Computed values

When Tl₉BiTe₆ [I4/m] (temperature: 600, bands: hse06) is calculated with Boltzmann transport with scattering in proportion to the density of states (r²SCAN's bands fitted to HSE06's, with spin-orbit coupling), the thermoelectric power of the undoped compound at 600 K, with relaxation time inversely proportional to the density of states is -118 μV K⁻¹.